DFT-HSE06 run on B-ditantalum pentoxide in C2/c, monoclinic, substitutional H on the O site, Wyckoff position 8f, coordinated by 2 Ta at 1.92 Å on average (remark: the host's gap is unsure; this method missed its lab check) finished: transition level above valence band (+1/0) = 4.42 eV, transition level below conduction band (+1/0) = 0.34 eV
DFT-HSE06 run on single F atom adsorbed on a suspended 2H-WS₂ monolayer (remark: such values missed their lab check) finished: transition level above valence band (+1/0) = 0.65 eV, transition level below conduction band (+1/0) = 1.71 eV, transition level relative to the vacuum level (+1/0) = -5.46 eV, transition level above valence band (0/-1) = 1.28 eV, transition level below conduction band (0/-1) = 1.08 eV, transition level relative to the vacuum level (0/-1) = -4.83 eV
DD-r2SCAN run on diamond cubic Si in Fd-3m, interstitial Au, net spin 0 μB at charge +1 and 1 μB at charge 0 (remark: one charge is never the lowest (negative U)) finished: transition level above valence band (+1/0) = 0.95 eV, transition level below conduction band (+1/0) = 0.20 eV
DD-r2SCAN run on monoclinic hafnium(IV) oxide, substitutional Cd on the Hf site, overall spin moment 2 μB when the defect charge is +2, 1 μB when it is +1 (remark: the same atoms are lower as another defect; the host itself traps this carrier about as well) finished: transition level above valence band (+2/+1) = 0.73 eV, transition level below conduction band (+2/+1) = 5.85 eV
DFT-r2SCAN run on 4H-carborundum, substitutional Mn on the Si site, at a hexagonal (h) Si lattice site, total spin moment 4 μB in the -1 charge state and 5 μB in the -2 charge state (remark: this method missed its lab check) finished: transition level above valence band (-1/-2) = 1.96 eV, transition level below conduction band (-1/-2) = 0.65 eV
DFT-r2SCAN run on 2H-aluminium nitride, substitutional Ca on the Al site, overall spin moment 1 μB when the defect charge is 0, 0 μB when it is -1 (remark: this method missed its lab check) finished: transition level above valence band (0/-1) = 0.59 eV, transition level below conduction band (0/-1) = 4.31 eV
DFT-r2SCAN run on alpha-aluminum(III) oxide, substitutional Fe on the Al site, ground-state configuration in each charge state (remark: not checked against measurements) finished: transition level above valence band (0/-1) = 3.72 eV, pressure coefficient of the transition level's height above the valence band (0/-1) = 15 meV/GPa, pressure coefficient of the transition level's depth below the conduction band (0/-1) = 35 meV/GPa
DFT-r2SCAN run on indium interstitial in amorphous SiO₂, energetically preferred site of each cell, arithmetic mean over cells (remark: not checked against measurements; a learned potential made the glass) finished: transition level above valence band (+3/+1) = 0.10 eV, transition level above valence band (+1/0) = 4.88 eV
DFT-HSE06 run on wurtzite GaN in P63mc, interstitial H (remark: the host's gap may be too narrow) finished: transition level above valence band (+1/-1) = 2.84 eV, transition level below conduction band (+1/-1) = 0.38 eV
DD-RSH-CAM run on zinc-blende InAs in F-43m, Sn on As's site (remark: spin-orbit coupling matters here, and is left out; a charge may not be stable; this method missed its lab check) finished: transition level above valence band (0/-1) = 0.44 eV, transition level below conduction band (0/-1) = 0.10 eV [measured: InAs (F-43m): defect level above the valence band = 0.01 eV (for Sn, acceptor); InAs (zincblende, F-43m): defect level above the valence band = 0.01 eV (for Sn, shallow acceptor)]
dielectric-dependent range-separated hybrid r2SCAN run on Zr_W–H_ad complex in free-standing monolayer 2H-WSe₂ (remark: depends on the cell's size; the same atoms are lower as another defect; a charge is only barely stable; such values missed their lab check) finished: transition level above valence band (+1/0) = 0.07 eV, transition level below conduction band (+1/0) = 2.50 eV, transition level relative to the vacuum level (+1/0) = -5.69 eV
DFT-HSE06 run on substitutional N on the O site in amorphous In-Ga-O (In:Ga = 1:1), oxygen site, original nearest neighbors: Ga 1.81 Å, In 2.05 Å, In 2.21 Å (remark: a learned potential made the glass; not checked against measurements, and a related check on crystals missed; one site in one model) finished: transition level above valence band (+1/-1) = 1.81 eV